Relaxed structures from a DFT study of the reaction P(SiH3)3(g) → P(SiH3)2* + SiH3* (dissociative adsorption) at the two atoms of one dimer (bare Si and bare Si) on otherwise Cl-covered Si(001)-2×1

They can include metastable forms, forms that only their symmetry keeps from distorting, and reference structures, such as a clean host or a free molecule. Many lattices were held, and may come from another functional. Learned potentials proposed many of the starting structures, and made any amorphous part.

A slab (14 Cl, 41 H, 1 P and 115 Si atoms), relaxed in r2SCAN+rVV10 with the first 64 atoms held:
171
Lattice="15.3748 0 0 0 15.3748 0 0 0 27.5" pbc="T T F"
H 1.922 0.789 6
H 5.766 0.789 6
H 9.609 0.789 6
H 13.453 0.789 6
H 1.922 3.055 6
H 5.766 3.055 6
H 9.609 3.055 6
H 13.453 3.055 6
H 1.922 4.633 6
H 5.766 4.633 6
H 9.609 4.633 6
H 13.453 4.633 6
H 1.922 6.899 6
H 5.766 6.899 6
H 9.609 6.899 6
H 13.453 6.899 6
H 1.922 8.476 6
H 5.766 8.476 6
H 9.609 8.476 6
H 13.453 8.476 6
H 1.922 10.742 6
H 5.766 10.742 6
H 9.609 10.742 6
H 13.453 10.742 6
H 1.922 12.32 6
H 5.766 12.32 6
H 9.609 12.32 6
H 13.453 12.32 6
H 1.922 14.586 6
H 5.766 14.586 6
H 9.609 14.586 6
H 13.453 14.586 6
Si 1.922 1.922 6.968
Si 5.766 1.922 6.968
Si 9.609 1.922 6.968
Si 13.453 1.922 6.968
Si 1.922 5.766 6.968
Si 5.766 5.766 6.968
Si 9.609 5.766 6.968
Si 13.453 5.766 6.968
Si 1.922 9.609 6.968
Si 5.766 9.609 6.968
Si 9.609 9.609 6.968
Si 13.453 9.609 6.968
Si 1.922 13.453 6.968
Si 5.766 13.453 6.968
Si 9.609 13.453 6.968
Si 13.453 13.453 6.968
Si 0 1.922 8.327
Si 3.844 1.922 8.327
Si 7.687 1.922 8.327
Si 11.531 1.922 8.327
Si 0 5.766 8.327
Si 3.844 5.766 8.327
Si 7.687 5.766 8.327
Si 11.531 5.766 8.327
Si 0 9.609 8.327
Si 3.844 9.609 8.327
Si 7.687 9.609 8.327
Si 11.531 9.609 8.327
Si 0 13.453 8.327
Si 3.844 13.453 8.327
Si 7.687 13.453 8.327
Si 11.531 13.453 8.327
Si 3.875 0.002 9.679
Si 11.572 0 9.669
Si 3.883 3.848 9.69
Si 7.657 3.846 9.686
Si 11.553 3.846 9.684
Si 15.345 3.847 9.685
Si 3.882 7.685 9.691
Si 7.663 7.685 9.691
Si 11.553 7.686 9.689
Si 15.343 7.687 9.683
Si 3.877 11.528 9.684
Si 7.655 11.531 9.68
Si 11.552 11.529 9.683
Si 15.334 11.532 9.679
Si 7.655 15.373 9.673
Si 15.35 15.372 9.675
Si 1.916 11.537 10.948
Si 9.617 15.369 10.928
Si 1.924 0.001 10.957
Si 1.927 3.849 10.964
Si 9.601 3.861 10.972
Si 1.925 7.685 10.961
Si 9.605 7.68 10.987
Si 9.599 11.513 10.963
Si 5.765 0.009 11.109
Si 5.776 3.862 11.136
Si 13.447 3.852 11.111
Si 5.776 7.679 11.134
Si 13.452 7.693 11.112
Si 5.771 11.52 11.121
Si 13.442 11.526 11.113
Si 13.462 15.365 11.099
Si 9.613 1.909 12.241
Si 9.63 13.456 12.246
Si 1.924 1.923 12.278
Si 1.934 5.768 12.296
Si 9.628 5.767 12.331
Si 1.908 9.619 12.265
Si 9.615 9.601 12.308
Si 1.921 13.454 12.276
Si 5.775 1.93 12.513
Si 13.467 1.912 12.478
Si 13.422 5.775 12.507
Si 5.781 9.596 12.534
Si 13.41 9.612 12.513
Si 13.452 13.45 12.503
Si 5.76 13.458 12.493
Si 5.798 5.776 12.57
Si 7.806 1.924 13.742
Si 11.45 1.901 13.695
Si 0.07 5.763 13.734
Si 0.065 9.623 13.731
Si 3.739 9.62 13.74
Si 7.792 13.478 13.697
Si 0.088 1.918 13.752
Si 3.754 1.921 13.757
Si 3.76 5.773 13.803
Si 11.444 5.88 13.808
Si 11.416 9.521 13.798
Si 7.793 9.582 13.816
Si 11.441 13.443 13.753
Si 0.091 13.454 13.754
Si 3.752 13.455 13.754
Si 7.82 5.79 13.862
Si 8.414 0 14.945
Si 10.828 0 14.947
Si 10.936 3.848 14.883
Si 0.656 7.694 14.931
Si 3.063 7.719 14.943
Si 10.829 11.5 14.942
Si 8.413 11.569 14.891
Si 0.711 0 14.967
Si 3.129 0 14.966
Si 0.693 3.849 14.955
Si 3.105 3.831 14.969
Si 8.52 3.816 14.95
Si 8.637 7.709 15.028
Si 0.702 11.528 14.961
Si 3.12 11.535 14.961
Si 11.049 7.71 15.291
Cl 11.776 3.619 16.765
Cl 7.596 11.743 16.789
Cl 0.01 0 16.904
Cl 3.724 3.734 16.942
Cl 0.03 3.853 16.905
H 5.697 5.711 16.905
Cl 15.306 7.696 16.862
Cl 3.623 7.877 16.93
Cl 0.003 11.526 16.9
Cl 11.441 11.497 16.92
Cl 3.818 11.551 16.904
Cl 3.838 15.365 16.901
Cl 7.689 15.37 16.875
Cl 11.523 15.355 16.886
Cl 7.982 3.66 16.954
P 8.085 7.564 17.333
H 10.518 5.661 17.607
Si 6.358 6.279 18.088
Si 9.9 6.717 18.415
H 10.795 7.848 18.734
H 6.462 9.869 18.655
Si 7.784 9.244 18.835
H 8.936 10.162 18.82
H 5.499 7.208 18.852
H 6.913 5.272 19.011
H 9.314 6.166 19.663
H 7.794 8.437 20.083

A slab (14 Cl, 41 H, 1 P and 115 Si atoms), relaxed in r2SCAN+rVV10 with the first 64 atoms held:
171
Lattice="15.3748 0 0 0 15.3748 0 0 0 27.5" pbc="T T F"
H 1.922 0.789 6
H 5.766 0.789 6
H 9.609 0.789 6
H 13.453 0.789 6
H 1.922 3.055 6
H 5.766 3.055 6
H 9.609 3.055 6
H 13.453 3.055 6
H 1.922 4.633 6
H 5.766 4.633 6
H 9.609 4.633 6
H 13.453 4.633 6
H 1.922 6.899 6
H 5.766 6.899 6
H 9.609 6.899 6
H 13.453 6.899 6
H 1.922 8.476 6
H 5.766 8.476 6
H 9.609 8.476 6
H 13.453 8.476 6
H 1.922 10.742 6
H 5.766 10.742 6
H 9.609 10.742 6
H 13.453 10.742 6
H 1.922 12.32 6
H 5.766 12.32 6
H 9.609 12.32 6
H 13.453 12.32 6
H 1.922 14.586 6
H 5.766 14.586 6
H 9.609 14.586 6
H 13.453 14.586 6
Si 1.922 1.922 6.968
Si 5.766 1.922 6.968
Si 9.609 1.922 6.968
Si 13.453 1.922 6.968
Si 1.922 5.766 6.968
Si 5.766 5.766 6.968
Si 9.609 5.766 6.968
Si 13.453 5.766 6.968
Si 1.922 9.609 6.968
Si 5.766 9.609 6.968
Si 9.609 9.609 6.968
Si 13.453 9.609 6.968
Si 1.922 13.453 6.968
Si 5.766 13.453 6.968
Si 9.609 13.453 6.968
Si 13.453 13.453 6.968
Si 0 1.922 8.327
Si 3.844 1.922 8.327
Si 7.687 1.922 8.327
Si 11.531 1.922 8.327
Si 0 5.766 8.327
Si 3.844 5.766 8.327
Si 7.687 5.766 8.327
Si 11.531 5.766 8.327
Si 0 9.609 8.327
Si 3.844 9.609 8.327
Si 7.687 9.609 8.327
Si 11.531 9.609 8.327
Si 0 13.453 8.327
Si 3.844 13.453 8.327
Si 7.687 13.453 8.327
Si 11.531 13.453 8.327
Si 3.872 0 9.679
Si 7.654 0.001 9.677
Si 15.344 0.001 9.679
Si 3.877 3.848 9.689
Si 7.653 3.842 9.679
Si 11.56 3.845 9.682
Si 15.348 3.846 9.685
Si 3.877 7.687 9.69
Si 7.657 7.687 9.689
Si 11.551 7.687 9.69
Si 15.344 7.686 9.686
Si 3.88 11.529 9.684
Si 7.659 11.531 9.68
Si 11.551 11.527 9.686
Si 15.338 11.534 9.675
Si 11.567 15.373 9.674
Si 1.916 11.544 10.944
Si 9.614 15.364 10.94
Si 1.92 0.008 10.957
Si 9.603 3.837 10.954
Si 1.924 3.857 10.97
Si 1.923 7.688 10.967
Si 9.6 7.679 10.983
Si 9.598 11.507 10.971
Si 5.762 0.001 11.108
Si 13.454 0.002 11.11
Si 13.453 3.846 11.113
Si 5.772 3.855 11.126
Si 5.77 7.687 11.13
Si 13.449 7.689 11.115
Si 5.777 11.526 11.119
Si 13.449 11.535 11.109
Si 1.921 1.928 12.28
Si 9.618 1.906 12.256
Si 9.59 5.743 12.29
Si 1.929 5.774 12.308
Si 1.912 9.629 12.261
Si 9.591 9.594 12.321
Si 9.609 13.448 12.26
Si 1.919 13.46 12.272
Si 5.761 1.922 12.503
Si 13.45 1.922 12.506
Si 5.787 5.772 12.545
Si 13.442 5.767 12.51
Si 5.797 9.609 12.528
Si 13.446 9.617 12.505
Si 5.765 13.455 12.504
Si 13.454 13.456 12.504
Si 7.788 1.902 13.721
Si 11.42 5.776 13.746
Si 3.754 9.644 13.714
Si 3.749 13.463 13.748
Si 7.786 13.453 13.739
Si 11.435 13.459 13.739
Si 0.088 1.925 13.756
Si 3.749 1.929 13.761
Si 11.436 1.922 13.751
Si 0.077 5.776 13.771
Si 3.768 5.768 13.797
Si 7.798 5.779 13.823
Si 0.086 9.628 13.751
Si 11.442 9.599 13.767
Si 0.093 13.461 13.757
Si 7.786 9.571 13.852
Si 8.403 3.799 14.949
Si 0.732 7.71 14.948
Si 3.126 7.738 14.911
Si 0.713 0.007 14.97
Si 3.13 0.005 14.967
Si 10.816 0 14.958
Si 0.69 3.85 14.968
Si 3.106 3.837 14.985
Si 10.815 3.846 14.958
Si 10.878 7.685 15.011
Si 0.715 11.542 14.969
Si 3.133 11.545 14.96
Si 8.408 11.544 14.962
Si 10.83 11.541 14.955
Si 8.399 15.367 14.957
Si 8.465 7.653 15.129
H 13.143 6.463 16.685
Cl 0.018 0.009 16.907
Cl 11.529 0.005 16.889
Cl 7.696 3.533 16.872
Cl 11.48 3.823 16.91
Cl 15.349 3.854 16.899
Cl 3.706 7.944 16.875
Cl 0.013 11.545 16.904
Cl 3.852 11.573 16.888
Cl 7.688 11.604 16.896
Cl 11.562 11.624 16.883
Cl 7.687 15.327 16.887
Cl 3.837 15.371 16.9
Cl 3.715 3.749 16.952
H 5.625 5.822 16.991
Si 12.115 7.483 17.001
Cl 0.272 7.769 16.954
P 8.416 6.995 17.271
H 12.758 8.78 17.315
H 9.987 9.511 18.036
Si 6.422 6.394 18.091
H 11.317 7.016 18.157
Si 8.911 8.695 18.642
H 5.738 7.525 18.757
H 7.739 9.532 18.979
H 6.716 5.36 19.112
H 9.411 8.042 19.878

A slab (14 Cl, 41 H, 1 P and 115 Si atoms), relaxed in r2SCAN+rVV10 with the first 64 atoms held:
171
Lattice="15.3748 0 0 0 15.3748 0 0 0 27.5" pbc="T T F"
H 1.922 0.789 6
H 5.766 0.789 6
H 9.609 0.789 6
H 13.453 0.789 6
H 1.922 3.055 6
H 5.766 3.055 6
H 9.609 3.055 6
H 13.453 3.055 6
H 1.922 4.633 6
H 5.766 4.633 6
H 9.609 4.633 6
H 13.453 4.633 6
H 1.922 6.899 6
H 5.766 6.899 6
H 9.609 6.899 6
H 13.453 6.899 6
H 1.922 8.476 6
H 5.766 8.476 6
H 9.609 8.476 6
H 13.453 8.476 6
H 1.922 10.742 6
H 5.766 10.742 6
H 9.609 10.742 6
H 13.453 10.742 6
H 1.922 12.32 6
H 5.766 12.32 6
H 9.609 12.32 6
H 13.453 12.32 6
H 1.922 14.586 6
H 5.766 14.586 6
H 9.609 14.586 6
H 13.453 14.586 6
Si 1.922 1.922 6.968
Si 5.766 1.922 6.968
Si 9.609 1.922 6.968
Si 13.453 1.922 6.968
Si 1.922 5.766 6.968
Si 5.766 5.766 6.968
Si 9.609 5.766 6.968
Si 13.453 5.766 6.968
Si 1.922 9.609 6.968
Si 5.766 9.609 6.968
Si 9.609 9.609 6.968
Si 13.453 9.609 6.968
Si 1.922 13.453 6.968
Si 5.766 13.453 6.968
Si 9.609 13.453 6.968
Si 13.453 13.453 6.968
Si 0 1.922 8.327
Si 3.844 1.922 8.327
Si 7.687 1.922 8.327
Si 11.531 1.922 8.327
Si 0 5.766 8.327
Si 3.844 5.766 8.327
Si 7.687 5.766 8.327
Si 11.531 5.766 8.327
Si 0 9.609 8.327
Si 3.844 9.609 8.327
Si 7.687 9.609 8.327
Si 11.531 9.609 8.327
Si 0 13.453 8.327
Si 3.844 13.453 8.327
Si 7.687 13.453 8.327
Si 11.531 13.453 8.327
Si 7.646 0 9.669
Si 15.344 0.002 9.679
Si 3.874 3.847 9.685
Si 7.664 3.846 9.685
Si 11.561 3.847 9.686
Si 15.336 3.848 9.69
Si 3.875 7.687 9.683
Si 7.665 7.687 9.69
Si 11.555 7.685 9.691
Si 15.336 7.685 9.69
Si 3.885 11.531 9.679
Si 7.666 11.529 9.683
Si 11.563 11.531 9.68
Si 15.342 11.529 9.684
Si 3.868 15.372 9.675
Si 11.563 15.372 9.673
Si 1.928 11.538 10.948
Si 9.601 15.368 10.928
Si 1.92 0.002 10.958
Si 1.916 3.85 10.964
Si 9.617 3.86 10.971
Si 1.919 7.686 10.961
Si 9.614 7.68 10.987
Si 9.619 11.513 10.964
Si 13.452 0.008 11.108
Si 5.771 3.852 11.112
Si 13.442 3.862 11.136
Si 5.766 7.693 11.112
Si 13.442 7.679 11.134
Si 5.776 11.525 11.114
Si 13.447 11.52 11.121
Si 5.755 15.365 11.1
Si 9.604 1.908 12.24
Si 9.587 13.456 12.248
Si 1.92 1.924 12.279
Si 1.91 5.768 12.296
Si 9.592 5.767 12.329
Si 1.936 9.619 12.265
Si 9.604 9.601 12.31
Si 1.922 13.454 12.276
Si 5.75 1.912 12.479
Si 13.442 1.93 12.512
Si 5.796 5.775 12.507
Si 5.809 9.612 12.514
Si 13.437 9.596 12.534
Si 5.763 13.45 12.503
Si 13.455 13.457 12.493
Si 13.422 5.776 12.569
Si 7.767 1.901 13.695
Si 11.412 1.922 13.741
Si 3.773 5.763 13.734
Si 0.105 9.62 13.74
Si 3.778 9.624 13.732
Si 11.424 13.478 13.7
Si 0.087 1.923 13.755
Si 3.754 1.919 13.756
Si 0.084 5.774 13.804
Si 7.776 5.879 13.807
Si 7.803 9.519 13.8
Si 11.427 9.583 13.819
Si 7.774 13.443 13.753
Si 0.089 13.455 13.752
Si 3.75 13.456 13.756
Si 11.4 5.789 13.861
Si 8.385 0 14.947
Si 10.8 0 14.946
Si 8.282 3.847 14.881
Si 10.698 3.815 14.948
Si 0.783 7.72 14.943
Si 3.189 7.694 14.932
Si 8.384 11.5 14.942
Si 10.799 11.569 14.893
Si 0.708 0 14.964
Si 3.127 0.001 14.969
Si 0.736 3.832 14.969
Si 3.149 3.851 14.957
Si 10.585 7.707 15.028
Si 0.719 11.536 14.961
Si 3.137 11.529 14.962
Si 8.174 7.707 15.292
Cl 7.444 3.624 16.764
Cl 11.597 11.75 16.799
Cl 3.816 0.004 16.911
Cl 11.517 0 16.879
Cl 0.12 3.734 16.943
Cl 3.805 3.865 16.909
H 13.527 5.709 16.875
Cl 3.916 7.692 16.862
Cl 0.228 7.878 16.932
Cl 3.837 11.526 16.9
Cl 7.773 11.497 16.921
Cl 0.011 11.551 16.901
Cl 7.688 15.358 16.885
Cl 15.371 15.365 16.898
Cl 11.237 3.656 16.951
P 11.144 7.557 17.328
H 8.714 5.652 17.621
Si 12.875 6.268 18.068
Si 9.336 6.711 18.422
H 12.782 9.86 18.626
H 8.441 7.843 18.74
H 13.737 7.191 18.835
Si 11.464 9.233 18.83
H 10.311 10.149 18.837
H 12.326 5.254 18.988
H 9.93 6.167 19.669
H 11.478 8.424 20.076

A slab (14 Cl, 41 H, 1 P and 115 Si atoms), relaxed in r2SCAN+rVV10 with the first 64 atoms held:
171
Lattice="15.3748 0 0 0 15.3748 0 0 0 27.5" pbc="T T F"
H 1.922 0.789 6
H 5.766 0.789 6
H 9.609 0.789 6
H 13.453 0.789 6
H 1.922 3.055 6
H 5.766 3.055 6
H 9.609 3.055 6
H 13.453 3.055 6
H 1.922 4.633 6
H 5.766 4.633 6
H 9.609 4.633 6
H 13.453 4.633 6
H 1.922 6.899 6
H 5.766 6.899 6
H 9.609 6.899 6
H 13.453 6.899 6
H 1.922 8.476 6
H 5.766 8.476 6
H 9.609 8.476 6
H 13.453 8.476 6
H 1.922 10.742 6
H 5.766 10.742 6
H 9.609 10.742 6
H 13.453 10.742 6
H 1.922 12.32 6
H 5.766 12.32 6
H 9.609 12.32 6
H 13.453 12.32 6
H 1.922 14.586 6
H 5.766 14.586 6
H 9.609 14.586 6
H 13.453 14.586 6
Si 1.922 1.922 6.968
Si 5.766 1.922 6.968
Si 9.609 1.922 6.968
Si 13.453 1.922 6.968
Si 1.922 5.766 6.968
Si 5.766 5.766 6.968
Si 9.609 5.766 6.968
Si 13.453 5.766 6.968
Si 1.922 9.609 6.968
Si 5.766 9.609 6.968
Si 9.609 9.609 6.968
Si 13.453 9.609 6.968
Si 1.922 13.453 6.968
Si 5.766 13.453 6.968
Si 9.609 13.453 6.968
Si 13.453 13.453 6.968
Si 0 1.922 8.327
Si 3.844 1.922 8.327
Si 7.687 1.922 8.327
Si 11.531 1.922 8.327
Si 0 5.766 8.327
Si 3.844 5.766 8.327
Si 7.687 5.766 8.327
Si 11.531 5.766 8.327
Si 0 9.609 8.327
Si 3.844 9.609 8.327
Si 7.687 9.609 8.327
Si 11.531 9.609 8.327
Si 0 13.453 8.327
Si 3.844 13.453 8.327
Si 7.687 13.453 8.327
Si 11.531 13.453 8.327
Si 7.653 0.002 9.672
Si 11.571 0 9.669
Si 15.35 0.003 9.674
Si 3.877 3.846 9.684
Si 7.653 3.844 9.679
Si 11.551 3.845 9.681
Si 15.335 3.843 9.678
Si 3.884 7.69 9.691
Si 7.664 7.69 9.692
Si 11.554 7.688 9.689
Si 15.345 7.688 9.683
Si 3.883 11.527 9.691
Si 7.656 11.528 9.687
Si 11.553 11.529 9.684
Si 15.345 11.527 9.686
Si 3.874 15.372 9.68
Si 9.614 0.009 10.927
Si 1.916 3.838 10.948
Si 9.597 3.862 10.961
Si 1.926 7.69 10.962
Si 9.606 7.697 10.988
Si 1.928 11.525 10.965
Si 9.602 11.516 10.972
Si 1.923 15.372 10.958
Si 13.463 0.009 11.099
Si 13.442 3.847 11.109
Si 5.77 3.856 11.123
Si 5.777 7.696 11.136
Si 13.453 7.683 11.111
Si 5.775 11.512 11.138
Si 13.447 11.524 11.11
Si 5.766 15.367 11.11
Si 9.626 1.922 12.247
Si 9.61 13.469 12.238
Si 1.92 1.921 12.275
Si 1.907 5.756 12.265
Si 9.614 5.773 12.306
Si 1.935 9.607 12.298
Si 9.633 9.611 12.332
Si 1.922 13.451 12.28
Si 5.76 1.919 12.496
Si 13.453 1.925 12.501
Si 5.78 5.78 12.538
Si 13.41 5.76 12.506
Si 13.422 9.603 12.506
Si 5.775 13.445 12.514
Si 13.467 13.463 12.478
Si 5.799 9.598 12.574
Si 7.791 1.901 13.704
Si 11.441 1.931 13.749
Si 0.061 5.749 13.727
Si 3.736 5.757 13.744
Si 0.069 9.615 13.732
Si 7.806 13.451 13.744
Si 11.447 13.477 13.69
Si 0.09 1.92 13.754
Si 3.75 1.92 13.753
Si 7.795 5.792 13.818
Si 11.418 5.849 13.79
Si 11.447 9.499 13.815
Si 3.759 9.597 13.809
Si 0.087 13.454 13.756
Si 3.755 13.454 13.756
Si 7.824 9.587 13.861
Si 8.413 0.001 14.946
Si 10.827 0.003 14.946
Si 8.42 3.809 14.901
Si 10.837 3.873 14.94
Si 0.636 7.681 14.928
Si 3.043 7.654 14.948
Si 10.941 11.537 14.887
Si 0.71 -0.001 14.968
Si 3.128 0 14.967
Si 0.701 3.846 14.96
Si 3.119 3.839 14.962
Si 8.645 7.668 15.021
Si 0.698 11.524 14.96
Si 3.11 11.544 14.968
Si 8.52 11.56 14.956
Si 11.057 7.657 15.285
Cl 11.823 11.82 16.744
Cl 7.618 3.658 16.809
Cl 3.836 0.014 16.902
Cl 7.695 0.003 16.879
Cl 11.518 0.038 16.886
Cl 3.827 3.823 16.901
Cl 15.372 3.849 16.896
Cl 11.471 3.874 16.91
Cl 3.57 7.488 16.943
Cl 15.268 7.682 16.852
H 5.649 9.595 16.902
Cl 0.058 11.512 16.917
Cl 3.741 11.643 16.937
Cl 0.009 15.371 16.905
Cl 7.942 11.71 16.951
P 8.105 7.837 17.32
H 10.496 9.779 17.392
Si 6.327 9.045 18.084
Si 9.892 8.822 18.322
H 9.171 5.281 18.722
H 6.686 5.494 18.796
Si 7.998 6.162 18.849
H 10.805 7.745 18.759
H 5.511 8.077 18.847
H 6.84 10.075 19.006
H 9.305 9.503 19.503
H 8.095 6.976 20.089

A slab (14 Cl, 41 H, 1 P and 115 Si atoms), relaxed in r2SCAN+rVV10 with the first 64 atoms held:
171
Lattice="15.3748 0 0 0 15.3748 0 0 0 27.5" pbc="T T F"
H 1.922 0.789 6
H 5.766 0.789 6
H 9.609 0.789 6
H 13.453 0.789 6
H 1.922 3.055 6
H 5.766 3.055 6
H 9.609 3.055 6
H 13.453 3.055 6
H 1.922 4.633 6
H 5.766 4.633 6
H 9.609 4.633 6
H 13.453 4.633 6
H 1.922 6.899 6
H 5.766 6.899 6
H 9.609 6.899 6
H 13.453 6.899 6
H 1.922 8.476 6
H 5.766 8.476 6
H 9.609 8.476 6
H 13.453 8.476 6
H 1.922 10.742 6
H 5.766 10.742 6
H 9.609 10.742 6
H 13.453 10.742 6
H 1.922 12.32 6
H 5.766 12.32 6
H 9.609 12.32 6
H 13.453 12.32 6
H 1.922 14.586 6
H 5.766 14.586 6
H 9.609 14.586 6
H 13.453 14.586 6
Si 1.922 1.922 6.968
Si 5.766 1.922 6.968
Si 9.609 1.922 6.968
Si 13.453 1.922 6.968
Si 1.922 5.766 6.968
Si 5.766 5.766 6.968
Si 9.609 5.766 6.968
Si 13.453 5.766 6.968
Si 1.922 9.609 6.968
Si 5.766 9.609 6.968
Si 9.609 9.609 6.968
Si 13.453 9.609 6.968
Si 1.922 13.453 6.968
Si 5.766 13.453 6.968
Si 9.609 13.453 6.968
Si 13.453 13.453 6.968
Si 0 1.922 8.327
Si 3.844 1.922 8.327
Si 7.687 1.922 8.327
Si 11.531 1.922 8.327
Si 0 5.766 8.327
Si 3.844 5.766 8.327
Si 7.687 5.766 8.327
Si 11.531 5.766 8.327
Si 0 9.609 8.327
Si 3.844 9.609 8.327
Si 7.687 9.609 8.327
Si 11.531 9.609 8.327
Si 0 13.453 8.327
Si 3.844 13.453 8.327
Si 7.687 13.453 8.327
Si 11.531 13.453 8.327
Si 3.873 -0.001 9.676
Si 7.655 0.001 9.672
Si 11.576 -0.001 9.664
Si 15.348 0.003 9.675
Si 3.88 3.849 9.69
Si 7.655 3.845 9.686
Si 11.544 3.849 9.692
Si 15.333 3.844 9.683
Si 3.882 7.686 9.693
Si 7.661 7.686 9.694
Si 11.545 7.681 9.696
Si 15.34 7.687 9.685
Si 3.877 11.528 9.683
Si 7.656 11.53 9.679
Si 11.567 11.531 9.672
Si 15.346 11.529 9.683
Si 9.615 11.519 10.94
Si 9.622 15.371 10.92
Si 1.923 0.002 10.954
Si 1.917 3.842 10.951
Si 9.59 3.863 10.985
Si 1.923 7.69 10.961
Si 9.594 7.672 11.001
Si 1.927 11.527 10.962
Si 13.46 0.01 11.1
Si 5.775 3.864 11.134
Si 13.438 3.853 11.119
Si 5.775 7.686 11.14
Si 13.447 7.68 11.116
Si 5.767 11.52 11.118
Si 13.451 11.525 11.109
Si 5.762 15.371 11.103
Si 9.632 1.902 12.241
Si 9.627 13.454 12.227
Si 1.921 1.923 12.275
Si 1.906 5.761 12.271
Si 1.931 9.608 12.293
Si 9.639 9.619 12.285
Si 1.923 13.456 12.273
Si 9.585 5.761 12.368
Si 5.758 1.919 12.492
Si 13.45 1.924 12.503
Si 13.405 5.764 12.527
Si 5.779 9.608 12.542
Si 13.426 9.604 12.503
Si 5.765 13.448 12.497
Si 13.461 13.463 12.479
Si 5.796 5.781 12.571
Si 7.794 1.884 13.685
Si 0.066 5.758 13.742
Si 3.737 5.762 13.748
Si 0.072 9.61 13.735
Si 0.087 13.46 13.744
Si 7.802 13.455 13.699
Si 11.449 13.467 13.707
Si 0.09 1.922 13.751
Si 3.75 1.923 13.755
Si 11.437 1.925 13.753
Si 11.411 5.853 13.826
Si 11.437 9.512 13.785
Si 3.756 9.609 13.798
Si 7.816 9.629 13.775
Si 3.751 13.46 13.753
Si 7.777 5.805 13.936
Si 8.416 3.746 14.95
Si 0.665 7.686 14.944
Si 0.684 11.53 14.947
Si 10.9 11.522 14.885
Si 8.49 11.569 14.91
Si 8.404 15.35 14.929
Si 10.818 15.369 14.948
Si 0.706 0.001 14.962
Si 3.124 0.004 14.967
Si 0.703 3.846 14.962
Si 3.12 3.843 14.963
Si 10.84 3.861 14.963
Si 3.077 7.668 14.955
Si 8.646 7.794 14.998
Si 3.096 11.551 14.962
Si 11.046 7.703 15.279
Cl 7.656 3.132 16.81
Cl 11.643 11.662 16.812
Cl 7.665 15.18 16.847
Cl 3.824 0.02 16.905
Cl 0.004 3.839 16.9
Cl 3.836 3.834 16.901
Cl 11.525 3.811 16.917
Cl 3.695 7.557 16.932
Cl 15.314 7.687 16.875
Cl 15.37 11.529 16.888
Cl 3.704 11.655 16.935
Cl 7.896 11.662 16.902
Cl 11.495 15.37 16.893
Cl 15.367 15.37 16.894
H 9.048 5.413 17.136
H 6.53 5.67 17.08
P 8.163 8.112 17.275
H 5.569 9.77 17.329
Si 7.817 5.947 17.747
H 10.836 9.504 18.161
Si 6.442 9.151 18.33
H 10.704 7.07 18.616
Si 10.001 8.368 18.576
H 5.758 8.082 19.096
H 7.773 5.711 19.207
H 7.051 10.122 19.261
H 9.361 8.629 19.893
